DFT results

Compound & Functional & Remark & Thermochemical threshold energy at 0 K [eV] \\
\hline
gas-phase ion-pair formation e⁻ + Mo(O)MeCl → Mo(O)Me⁺ + Cl⁻ + e⁻ & ωB97M-V//ωB97X-D3(BJ) & not checked against measurements & 8.60 \\
ion-pair process e⁻ + SiF$_3$(O$_2$CH)(g) → SiF$_3$⁻(g) + O$_2$CH⁺(g, rearranged) + e⁻ & r²SCAN-D4//ωB97X-D3(BJ) & not checked against measurements & 10.63 \\